amorphous InZnO_x (In/Zn = 5/1), O atom (bonded to 4 In at 2.07 to 2.37 Å), quenched, defect-free, sample ID 4; HSE06 on r²SCAN geometries (remark: such values missed their lab check; a learned potential made the glass); ¹⁷O quadrupole coupling constant (C_Q): 2.29 MHz
layer of adsorbed NH₃ on aluminum-terminated NiAl (100), slab area 1.0 × 10⁻¹⁴ cm² per cell; rev-vdW-DF2 (remark: not checked against measurements); ΔE_ads per adsorbate (mean, 1.0 nm^-2, negative = exothermic): -1.30 eV; ΔE_ads per adsorbate (mean, 2.0 nm^-2, negative = exothermic): -1.28 eV; ΔE_ads per adsorbate (mean, 3.0 nm^-2, negative = exothermic): -1.24 eV; ΔE_ads per adsorbate (mean, 4.0 nm^-2, negative = exothermic): -1.18 eV; ΔE_ads per adsorbate (mean, 5.0 nm^-2, negative = exothermic): -1.06 eV; ΔE_ads per adsorbate (mean, 6.0 nm^-2, negative = exothermic): -0.99 eV
(Ca, Sn)-codoped GaN in the rocksalt structure (16.7% and 16.7% of cation sites, respectively), zero stress, one Ga₃₂Ca₈Sn₈N₄₈ special quasirandom structure (SQS); r²SCAN+rVV10; Ga effective coordination number: 4.1; mean bond length at Ga sites: 2.019 Å; Sn effective coordination number: 5.6; mean bond length at Sn sites: 2.193 Å; Ca effective coordination number: 5.6; mean bond length at Ca sites: 2.412 Å
wolfram in No. 223, vacancy-mediated potassium diffusion, substitutional on the W site, paired with V_W; r²SCAN (remark: not checked against measurements); diffusion barrier along [010]: 4.97 eV; upper bound on the 3D migration barrier: 5.45 eV; peak energy of the highest impurity–vacancy exchange step, measured from the most strongly bound impurity–vacancy pair: 4.97 eV; binding energy of the solute–vacancy pair (positive values mean binding): 3.28 eV
a-In–Ga–Zn–O with cation ratio In:Ga:Zn = 3:2:1, O atom (bonded to 2 In and 1 Ga; 2.75 Å from the defect) at interstitial H (charge -1; as a hydroxyl; nearest metals In at 2.6 Å, Zn at 2.6 Å, In at 2.7 Å, Ga at 2.8 Å and Ga at 3.0 Å); r²SCAN (remark: not checked against measurements; a learned potential made the glass; it may ionize in a larger cell; metals trap two of the electrons, and in HSE06 such forms are almost never as stable as charge +1; without the cell's charged background, about 0.2 eV higher per unit of positive charge; with the core hole its sign may differ); initial-state O 1s binding energy relative to the average for oxygen in the defect-free film: 0.15 eV; O 1s BE shift (initial state only, same atom, defective minus pristine): -0.06 eV
a-In–Ga–Zn–O with cation ratio In:Ga:Zn = 2:1:3, O atom (neighbours Zn at 2.03 Å (which has 4 O), In at 2.10 Å (5 O), Zn at 2.17 Å (5 O), In at 2.17 Å (6 O); 3.36 Å from the defect) at an O vacancy (charge 0; the missing O was bonded to 2 In and 2 Zn; nearest metals Zn at 1.4 Å, In at 1.8 Å, Zn at 1.9 Å, In at 2.5 Å and In at 3.5 Å), 1 eV smearing, energy calibration from the experimental ZnO peak position; r²SCAN with half a core hole (remark: such values missed their lab check; a learned potential made the glass); oxygen K-edge XAS onset (0.25 Mb cross-section threshold): 531.30 eV; E_centroid (O K-edge XAS, 528–548 eV): 538.55 eV; energy of the 1st of 3 peaks in the oxygen K-edge X-ray absorption spectrum: 533.4 eV; E_peak (O K-edge XAS, 2nd of 3 peaks): 539.0 eV; hν at O K-edge XAS peak 3 of 3: 540.9 eV
wurtzite ZnO in P63mc, Ru on Zn's site, charge 0, spin 2, about Cs symmetry, nucleus: O with 4 Zn at 1.97 to 1.98 Å, 3.59 Å from the atom with the most spin; PBEsol on HSE06 geometries; ¹⁷O Fermi contact term: -0.07 MHz; axial component of the ¹⁷O hyperfine tensor, (A∥ − A_iso)/2: -0.37 MHz; quadrupolar coupling constant χ of oxygen-17: -0.29 MHz; spin density integrated over the atom's Voronoi cell: 0.004 electrons
β-gallium(III) oxide in C2/m, technetium replacing gallium, charge +2, spin 1, on the Ga site with 6 O at a mean 2.00 Å, about C1 symmetry, nucleus: Ga with 6 O at 1.91 to 2.16 Å, 3.13 Å from the atom with the most spin; r²SCAN on HSE06 geometries (remark: the isotropic part lacks core polarization; in a test radical the isotropic part was over 25% off the all-electron value); isotropic hyperfine parameter a(⁶⁹Ga): 57.2 MHz; dipolar hyperfine coupling T(⁶⁹Ga) (A∥ = A_iso + 2T): 2.17 MHz
H₂O* dissociation to OH* and H* on the Ir(211) surface at a Cp precoverage of 1.6 nm⁻², slab area 1.82 × 10⁻¹⁴ cm² per cell; rev-vdW-DF2 (remark: not checked against measurements); ΔE_r (each adsorbed species calculated separately): -0.69 eV
antipolar orthorhombic ZrO₂ (space group Pbca) in which yttrium substitutes for 3.12% of the cations and hydrogen for 1.56% of the anions, zero stress, one Zr₃₁YO₆₃H special quasirandom structure (SQS); r²SCAN+rVV10 (remark: not checked against measurements); shortest pseudocubic lattice parameter: 5.039 Å; middle pseudocubic lattice parameter: 5.094 Å; largest of the three pseudocubic cell lengths: 5.263 Å
amorphous InGaO_x (In/Ga = 1/1), O atom (bonded to 2 In and 1 Ga; 3.79 Å from the defect) at an O vacancy with one H 2.1 Å away (charge -1; as H on metal; the missing O was bonded to 1 In and 2 Ga; the metals nearest to the vacant site are Ga at 1.4 Å, In at 1.7 Å, Ga at 2.5 Å, Ga at 3.4 Å and Ga at 3.4 Å); r²SCAN (remark: not checked against measurements; a learned potential made the glass; the structure isn't a minimum in HSE06; metals trap two of the electrons, and in HSE06 such forms are almost never as stable as charge +1; without the cell's charged background, about 0.2 eV higher per unit of positive charge; with the core hole its sign may differ); initial-state O 1s binding energy relative to the average for oxygen in the defect-free film: -0.65 eV; O 1s BE shift (initial state only, same atom, defective minus pristine): -0.10 eV
P at the (114)[1-10] Σ9 STGB of fcc Rh, substitutional at Rh site, 3.26 solute atoms/nm²; PBEsol + Landauer transport (remark: the same calculation in r2SCAN missed its lab check on pure metals' clean boundaries; the solute changed the boundary's structure; may not be converged); RA_doped − RA_clean: 0.138 fΩ m²; areal resistance: 0.557 fΩ m²; electron reflection coefficient R (mean): 56.8 %; specific Landauer conductance (per unit area): 1.019 ×10¹⁵ S/m²
gaseous Ir(NMe2)2, name: bis(dimethylamido)iridium; CCSD(T)//ωB97X-D3(BJ) (remark: not checked against measurements); vertical ionisation energy (VIE): 7.48 eV; EA (vertical): 1.12 eV; adiabatic electron affinity: 1.22 eV; negative-ion vertical detachment energy: 1.18 eV
SiO₂/Si(001) under 1.5% biaxial tension, Si atom (bonded to 3 Si at 2.35 to 2.52 Å; 2.1 Å from the defect's centre; 8.6 Å into the Si from the interface) at a Si vacancy (charge 0; 7.6 Å into the Si from the interface) in a stack; HSE06 ΔSCF (remark: atoms' shifts narrowly missed their lab check; one small model of the interface; the frozen core made Si's shifts 12% too large in test molecules); ΔE_B(Si 2p) referenced to the mean E_B inside the Si without the defect: 0.21 eV
ferroelectric orthorhombic hafnium(IV) oxide, indium substitutional on hafnium (InHf), charge -2, spin 1/2, about C1 symmetry, nucleus: In with 5 O at 2.15 to 2.41 Å, part of the defect and with the most spin; PBEsol on HSE06 geometries (remark: this charge is never the stable one; the electron may be partly the host's own); indium-115 quadrupole coupling constant eQV_zz/h: -116 MHz; spin density integrated over the atom's Voronoi cell: 0.365 electrons
SiH2I2 adsorbed on Co/Si-terminated CoSi(100) precovered with 8.5 Cl per nm², 1.17 nm² cell; r²SCAN+rVV10//rev-vdW-DF2 (remark: the same calculation in rev-vdW-DF2 missed its lab check on clean surfaces; the surface itself rearranges; it may split as it lands; an adsorbate has partly split; an adsorbed state may be short-lived; the slab's lower magnetic state isn't used; it binds differently on the clean surface); shift in adsorption energy vs. the clean surface (positive if weaker): 2.31 eV
monoclinic (P21/c) HfO2 with Al on 3.12% of the cation sites, Y on 3.12% of the cation sites and compensating vacancies on 1.56% of the O sites, stress-free, one quasi-random Hf30AlYO63 cell; r²SCAN+rVV10; mean Born effective charge on Al atoms: 3.32 e; mean Born effective charge on Hf atoms: 5.10 e; mean Born effective charge on Y atoms: 3.92 e; mean Born effective charge on O atoms: -2.54 e
Ge(100)-(2×1) with one OH and one H on each dimer, all OH on the same side of the dimer row, after replacing 2.3 OH per nm² by Cl, periodic surface cell, 1.28 nm² in area; RPBE//r²SCAN+rVV10 (remark: r2SCAN+rVV10 missed its lab check on level shifts); vacuum-level shift ΔE_vac from the unmodified surface, with the slab-interior potential as reference: 0.68 eV
aqueous cleavage of the Ge-Ge bond of GeH2-Ge on an edge of a ten-atom cage cut from germanium and capped with H, as on a (100) face (a cluster model of germanium) by HF, 1 M etchant, +3 explicit H2O, direct reaction, no adduct formed; B3LYP-D4/C-PCM (remark: this method missed its lab check; ωB97M-V's barriers for Ge and SiGe are far above those from measured etch rates); ΔG(lower → upper point) at T = 25 °C using the barrier-determining pair from ωB97M-V: 173.1 kJ/mol
the transition state of the gas-phase ligand exchange ReF6 + SiH2I2 → ReF5I + SiH2FI, doublet path; ωB97X-D3(BJ); breaking Re–F bond length: 2.20 Å; Mayer bond order of the breaking Re–F bond: 0.33; breaking Si–I bond length: 2.67 Å; Mayer bond order of the breaking Si–I bond: 0.64; distance between the Re and I atoms of the bond being made: 2.72 Å; Mayer bond order of the developing rhenium–iodine bond: 0.83
4H-carborundum, scandium–hydrogen complex (Sc_Si–Hᵢ), most stable configuration of each charge state; HSE06 (remark: not checked against measurements); (0/-2) transition level above the valence band: 2.62 eV; pressure coefficient of the (0/-2) transition level relative to the valence band maximum: 5 meV/GPa; pressure derivative of the (0/-2) level depth below the conduction-band minimum: -3 meV/GPa
reaction MoO₂I₂* + Al* → MoO₂I* + AlI* on Mo(110) precovered with 14.3 Al per nm², slab area 1.12 × 10⁻¹⁴ cm² per cell; rev-vdW-DF2 (remark: this method missed its lab check on clean surfaces' barriers; only an estimate, as no saddle converged); transition-state destabilization relative to the clean surface, both energies referenced to the gas (positive = less stable): 2.54 eV
the gas-phase protolysis Sc(OH)Cl2 + H2O → Sc(OH)2Cl + HCl; PBE0-D3(BJ)//ωB97X-D3(BJ) (remark: the same calculation in ωB97M-V missed its lab check on transition metals' reaction enthalpies); enthalpy of reaction at 298 K: 39.7 kJ/mol
bare InP(110), reaction H2S(g) → SH* + H* (dissociative adsorption; SH goes to the In atom and H to the P atom) at two top atoms that face each other across a trough (bare In and bare P), simulation box cross-sectional area: 1.47 nm2; HSE06-D3(BJ)//r²SCAN+rVV10 (remark: r2SCAN+rVV10 missed its lab check on barriers); activation energy from the adsorbed state: 0.25 eV; saddle-point energy relative to the reactant asymptote: -0.72 eV; E_a (reverse): 0.31 eV
dimethylaminosilane (DMAS) adsorbed on a bare Nb(110) slab, molecular adsorption, coverage 0.81 nm⁻²; r²SCAN+rVV10 (remark: at best metastable, as a reacted form is lower in r2SCAN+rVV10); shortest Si_ads–Nb_surf bond distance: 2.64 Å; shortest N_ads–Nb_surf bond distance: 2.30 Å; shortest H_ads–Nb_surf bond distance: 1.91 Å; largest change in silicon-hydrogen bond length on adsorption: 0.211 Å; largest change in silicon-nitrogen bond length on adsorption: 0.139 Å; largest change in carbon-nitrogen bond length on adsorption: 0.027 Å
reaction SiH3CH3* → SiH2CH3* + H* on Si-terminated IrSi(011) (axes b < a < c) precovered with 8.9 CH3 per nm², slab area 1.57 × 10⁻¹⁴ cm² per cell; rev-vdW-DF2 (remark: not checked against measurements; the layer rearranges into a lower form than its reference; the layer has a lower arrangement that the search missed); ΔE_r (each adsorbed species calculated separately): -0.91 eV
a-In–Ga–Zn–O with cation ratio In:Ga:Zn = 1:2:1, O atom (of those within 4 Å) whose 1s level changes most at an O vacancy holding one H (charge -1; with two electrons trapped on metals); r²SCAN ΔSCF (remark: not checked against measurements; a learned potential made the glass; some sites may ionize in a larger cell; some sites aren't minima in HSE06; some sites include a lasting rearrangement of the glass; most sites are probably less stable than at charge +1); 1-standard-deviation spread of the O 1s XPS chemical shift over 28 sites: 0.42 eV
a-Al₂O₃/a-In₃GaZn₂O₈ stack, O atom (bonded to 1 H at 0.98 Å, 2 In at 2.11 to 2.26 Å and 1 Zn at 2.18 Å; bonded to the added H; 6.2 Å into the amorphous In3GaZn2O8 from the interface) at an O vacancy with added 2 H (charge +4; 6.8 Å into the amorphous In3GaZn2O8 from the interface) in a stack; r²SCAN ΔSCF on HSE06 geometries (remark: atoms' shifts narrowly missed their lab check; one small model of the interface; includes a wider rearrangement of the stack; an unsure alignment; the passivant doesn't stay bonded at the defect; the defect has rebonded away from its first site); O 1s core-level shift with respect to the mean binding energy in the interior of a-In₃GaZn₂O₈ without the defect: 2.30 eV
zinc-blende GaAs in F-43m, As on Ga's site next to Be on Ga's site, charge 0, spin 1/2, about Cs symmetry, nucleus: Be with 4 As at 2.27 to 2.29 Å, part of the defect, 6.31 Å from the atom with the most spin; r²SCAN on HSE06 geometries; ⁹Be Fermi contact parameter: 0.35 MHz; dipolar hyperfine coupling constant T of ⁹Be (A∥ = a_iso + 2T): -0.18 MHz; C_Q(⁹Be): 0.17 MHz; spin density integrated over the atom's Voronoi cell: 0.009 electrons
aqueous conversion of [Mg(C6H4O2)(OH)(H2O)2]⁻ (trigonal bipyramidal, singlet, ligand bound by 2 phenolic O) to [Mg(C6H4O2)(OH)(H2O)4]⁻ (octahedral, singlet, ligand bound by 1 phenolic O), balanced by liquid water; ligand, in any protonation state: catecholate; r²SCAN-D4/SMD//B3LYP-D4 with no outer waters (remark: not checked against measurements); ΔG° at 25 °C: 18.3 kJ/mol
InN (hexagonal, P63mc) with 6.25% Sn occupancy on the In site (2.0×10²¹ cm⁻³), periodic dopants in the neutral charge state, lattice vectors of the r2SCAN-relaxed undoped host, spin-orbit effects omitted; LAK on r²SCAN geometries (remark: not checked against measurements); dopant scattering strength for electrons 1.44 eV from the band edge at scattering vector 0.55 Å⁻¹, as rms matrix element times cell volume: 40 eV Å³
bixbyite yttrium sesquioxide, aluminum–calcium complex (AlY–CaY), charge 0, spin 1/2, on the Y site with 6 O at a mean 2.28 Å and the Y site with 6 O at a mean 2.28 Å, about C1 symmetry, nucleus: Ca with 6 O at 2.33 to 2.55 Å, part of the defect, 2.37 Å from the atom with the most spin; HSE06 (remark: a lower, rearranged state exists; the isotropic part lacks core polarization); ⁴³Ca Fermi-contact hyperfine constant: 2.59 MHz; anisotropic ⁴³Ca hyperfine constant b (A∥ = a + 2b): -0.16 MHz